Computed values

| compound | space group | system | method | ρ(300 K) [micro-ohm cm] |
|---|---|---|---|---|
| MgTi3N2 | P6_3/mmc | - | r²SCAN | 47 |
| Mo3VTa2 | P4/mmm | at the lattice parameters of Ta2NbMo3 | GGA-PBEsol | 6 |
| Zn2ZrY | P4/mmm | - | GGA-PBEsol | 61 |
| Mo3VN4 | P-6m2 | [0001]–[1-100] shear strain: +3.6% | GGA-PBEsol | 19 |